{"formula": "Ga at the Σ5 symmetric tilt grain boundary with [001] tilt axis and (210) GB plane in bcc Mo", "case": "preferred segregation site, areal solute density 1/0.89 nm⁻²", "xc": "r2SCAN meta-GGA", "shortest Ga-Mo distance from the solute [Å]": 2.54, "Bader charge of the Ga solute [e]": -0.39, "Voronoi volume of the Ga solute [Å³]": 15.0}